DFT results

At the BLYP level, LaYAl2O6 (P4/mmm) (remark: doubtful: it includes the strain energy of another functional's geometry) shows an energy of mixing from LaAlO3 and YAlO3 in the Pm-3m structure of 5.193 meV/atom.